Calculated properties

V2TaNbO8 (space group #35), neutral niobium on the vanadium site (site 2 of 2), cell size N_atoms = 24 / WC / DOS within ~0.4 eV of EF 0.398 states/eV per atom / degree of spin polarisation around EF 58.21 % / total spin magnetic moment of the cell 7.916 μB / largest on-site spin moment 1.650 μB
HfSnS2Te2 (space group #156) / rVV10 / DOS within ~0.4 eV of EF 0.347 states/eV per atom
Sc2IrNi3 (space group R-3m), neutral Ni vacancy, 24-atom cell / r2SCAN / DOS within ~0.4 eV of EF 0.862 states/eV per atom
Hf2ZrTaS8 (space group Cm) / r2SCAN+rVV10 / DOS within ~0.4 eV of EF 0.275 states/eV per atom
Ta2NbMoB4 (space group Amm2), neutral B vacancy (site 1 of 3), 24-atom cell / r2SCAN / DOS within ~0.4 eV of EF 0.258 states/eV per atom
Ti5Te4 (space group I4/m) / optPBE-vdW / DOS within ~0.4 eV of EF 0.955 states/eV per atom
Ta2CuAl5 (space group #123), manganese-for-copper substitution, site fraction 1/4 / PBEsol / DOS within ~0.4 eV of EF 0.490 states/eV per atom / degree of spin polarisation around EF 15.10 % / total spin magnetic moment of the cell 1.29 μB / largest on-site spin moment 1.696 μB
MnZnFe4O8 (space group #216), neutral iron-site vacancy, cell size N_atoms = 28 / PBEsol / DOS within ~0.4 eV of EF 0.737 states/eV per atom / degree of spin polarisation around EF -60.61 % / total spin magnetic moment of the cell 19.72 μB / largest on-site spin moment 3.481 μB
ZrPtSe2Te2 (space group #156) / N12 / DOS within ~0.4 eV of EF 0.348 states/eV per atom
CaYSe2 (space group #166), phosphorus-for-selenium substitution, site fraction 1/14 / r2SCAN / DOS within ~0.4 eV of EF 0.343 states/eV per atom
Pd13Te3 (space group #227), bromine-for-tellurium substitution (site 2 of 2), site fraction 1/6 / HSE06 / DOS within ~0.4 eV of EF 0.416 states/eV per atom
TaNb7P8 (space group #35) / r2SCAN / DOS within ~0.4 eV of EF 0.211 states/eV per atom
MnFeSi2 (space group #123), ruthenium-for-iron substitution, site fraction 1/8 / PBEsol / DOS within ~0.4 eV of EF 0.716 states/eV per atom
Ca2Pd4SnGe3 (space group #21), aluminum-for-germanium substitution (4-fold site), site fraction 1/9 / r2SCAN+SOC / DOS within ~0.4 eV of EF 0.437 states/eV per atom
ScRhNiZn (space group #216), neutral scandium on the zinc site, cell size N_atoms = 32 / PBEsol / DOS within ~0.4 eV of EF 0.496 states/eV per atom
Zr2V2MoIr (space group #63) / PBEsol / DOS within ~0.4 eV of EF 0.884 states/eV per atom / mixing enthalpy with respect to P63/mmc Zr2V3Ir and P63/mmc Zr2Mo3Ir -24.17 meV atom⁻¹
Ag5In (space group P-62m), Ga substituting for In, 1 in 6 / r2SCAN+SOC / DOS within ~0.4 eV of EF 0.269 states/eV per atom
NbNiSi (space group #74) / HSE06 / DOS within ~0.4 eV of EF 0.455 states/eV per atom
Mn5Si3-type Zr5Si3 (space group P63/mcm), Bi substituting for Zr (8-fold site), 5% Bi / rev-vdW-DF2 / DOS within ~0.4 eV of EF 0.582 states/eV per atom
BaSrCo4P8 (space group #123) / LDA / DOS within ~0.4 eV of EF 0.584 states/eV per atom
C54 TiSi2 (space group Fddd) / M11-L / DOS within ~0.4 eV of EF 0.361 states/eV per atom
ScCoH3 (space group #63), neutral scandium-site vacancy, cell size N_atoms = 40 / LDA (remark: doubtful: the average over energy may be far from the value at the Fermi level itself, and can even change the other way) / DOS within ~0.4 eV of EF 0.270 states/eV per atom
1T-zirconium ditelluride, calcium-for-zirconium substitution, site fraction 1/9 / rVV10 (remark: doubtful) / DOS within ~0.4 eV of EF 0.321 states/eV per atom
tungsten dinitride (space group #225) / SCAN / DOS within ~0.4 eV of EF 0.593 states/eV per atom
beta-PdCu, zirconium-for-palladium substitution, site fraction 1/16 / HSE06 / DOS within ~0.4 eV of EF 0.212 states/eV per atom
Cu2GeTe3 (space group P1), neutral Te-on-Ge antisite (site 1 of 4), 24-atom cell / r2SCAN / DOS within ~0.4 eV of EF 0.271 states/eV per atom
MgAu2Sn (space group #123), neutral magnesium on the tin site, cell size N_atoms = 32 / PBEsol / DOS within ~0.4 eV of EF 0.319 states/eV per atom
Pt3Ni2CuAl6 (space group #10), gold-for-nickel substitution, site fraction 1/4 / SOGGA / DOS within ~0.4 eV of EF 0.306 states/eV per atom
HfZrCN (space group P3m1), Mo substituting for Hf (next to 6 C), 1 in 8 / HSE06 / DOS within ~0.4 eV of EF 0.240 states/eV per atom
UAsS (space group #139), neutral arsenic-site vacancy, cell size N_atoms = 30 / PBEsol / DOS within ~0.4 eV of EF 1.697 states/eV per atom / degree of spin polarisation around EF 65.97 % / largest on-site spin moment 1.777 μB
CaLa2In9 (space group P4/mmm), neutral In vacancy (site 2 of 4), 24-atom cell / MS0 / DOS within ~0.4 eV of EF 0.538 states/eV per atom
Nb4GeC2Sb (space group #187), gallium-for-germanium substitution, site fraction 1/4 / mBEEF / DOS within ~0.4 eV of EF 0.454 states/eV per atom